DFT results

We ran r²SCAN on HSE06 geometries on Mg incorporated on the Zr sublattice paired with interstitial H (Mg_Zr–H_i) in monoclinic ZrO2 (charge 0, spin 1/2, about C1 symmetry, nucleus: Zr with 7 O at 2.05 to 2.31 Å, 2.12 Å from the atom with the most spin) (remark: this charge is never the stable one; the isotropic part lacks core polarization; in a test radical the isotropic part was over 25% off the all-electron value) and found that its ⁹¹Zr anisotropic hyperfine coupling constant b (A∥ = a + 2b) is 0.41 MHz.

When Al on Zr's site next to Ti on Hf's site in HfZrO4 [Pc] (polar orthorhombic phase, Hf and Zr in alternate (001) planes, charge 0, spin 1/2, about C1 symmetry, nucleus: Zr with 7 O at 2.03 to 2.30 Å, 3.69 Å from the atom with the most spin) is calculated with r²SCAN on HSE06 geometries (remark: a lower, rearranged state exists; the isotropic part lacks core polarization; in a test radical the isotropic part was over 25% off the all-electron value), the ⁹¹Zr anisotropic hyperfine coupling constant b (A∥ = a + 2b) is 0.15 MHz.